{"formula": "CoNiCu₂ intermetallic", "sg": "P6̄m2", "case": "Zn on the Co site, x_Zn = 25%", "xc": "r2SCAN+rVV10", "density of electronic states g(E) within roughly 0.4 eV on either side of the Fermi level [states/eV per atom]": 0.729, "spin polarisation of the electronic states near the Fermi level [%]": -47.66, "total magnetic moment per cell [μ_B]": 6.846, "largest on-site spin moment [μ_B]": 1.928}
{"formula": "Ba2NiO4", "sg": "I4/mmm", "xc": "GGA-PBEsol", "density of electronic states g(E) within roughly 0.4 eV on either side of the Fermi level [states/eV per atom]": 0.985, "modulus of rigidity (Hill average) [GPa]": 47.95, "Young's modulus (Voigt–Reuss–Hill average) [GPa]": 124.5, "C11 [GPa]": 181.5, "C12 [GPa]": 85.29, "C13 [GPa]": 58.14}
{"formula": "La2Au4Ga3Sb", "sg": "P-4m2", "case": "neutral Ga-on-Au antisite (site 2 of 3), 30-atom cell", "xc": "HSE", "density of electronic states g(E) within roughly 0.4 eV on either side of the Fermi level [states/eV per atom]": 0.355}
{"formula": "ZrPdIn₂ intermetallic", "sg": "P4/mmm", "case": "Ga on the In site, 1 out of 16", "xc": "HSE", "density of electronic states g(E) within roughly 0.4 eV on either side of the Fermi level [states/eV per atom]": 0.351}
{"formula": "MgNd2TiO6", "sg": "P21/c", "xc": "HSE", "largest on-site spin moment [μ_B]": 2.822}
{"formula": "Ti3Ni4", "sg": "R-3", "case": "Lu substituting for Ti, 1 in 12", "xc": "r2SCAN+rVV10", "density of electronic states g(E) within roughly 0.4 eV on either side of the Fermi level [states/eV per atom]": 0.748}
{"formula": "RuAl5", "sg": "I4/mcm", "xc": "r²SCAN", "a-axis lattice constant [angstrom]": 6.396, "lattice constant c [angstrom]": 9.698}
{"formula": "Sc3Sb2Te", "case": "(010) film, about 12 Å thick ({110} on the underlying cubic axes), with Nb for the outermost Sb", "xc": "SOGGA", "theoretical Eg [eV]": 0.0}
{"formula": "cesium silver chloride (CsAgCl₃)", "sg": "I4/mmm", "case": "neutral Ag vacancy (4-fold site), 40-atom host supercell, chemical potentials taken from the elemental phases", "xc": "GGA-PBEsol", "formation enthalpy [eV]": 1.4}
{"formula": "FeCo2Ga", "sg": "Fm-3m", "case": "Zn substituting for Co, 25% Zn", "xc": "GGA-PBEsol", "a-axis lattice constant [angstrom]": 5.713, "⟨dNN⟩ (dopant site, 8-fold coordination) [angstrom]": 2.506, "per-atom volume change ΔV/V0 [%]": 4.094}
{"formula": "barium zinc germanide (Ba₄Zn₃Ge)", "sg": "Pmm2", "case": "neutral Zn vacancy (site 1 of 3), 32-atom host supercell, chemical potentials taken from the elemental phases", "xc": "r2SCAN+SOC", "remark": "doubtful: it includes the strain energy of another functional's geometry", "formation enthalpy [eV]": 0.8}
{"formula": "B-Ta2O5", "sg": "C2/c", "case": "Ag substituting for Ta, 1 in 8", "xc": "SevenNet-0 (machine-learned potential)", "ΔE_sub [eV]": 13.0}